{"compound": "Ba6AgS5 (01-14) surface", "space_group": "P-3m1", "method": "r2SCAN+rVV10", "surface energy σ [J/m2]": 0.45}
{"compound": "Ni8CrGe7Te8O48", "space_group": "C2", "method": "r2SCAN+U", "shear elastic modulus [GPa]": 82, "modulus of elasticity [GPa]": 210}
{"compound": "ScTi2Ni4Pd5 (100) surface", "space_group": "P4/mmm", "system": "treated as non-magnetic", "method": "r2SCAN meta-GGA", "surface energy σ [J/m2]": 2.15}
{"compound": "Li2CdSnS4", "space_group": "Pmn21", "system": "(110) surface", "method": "r2SCAN meta-GGA", "surface energy σ [J/m2]": 0.34}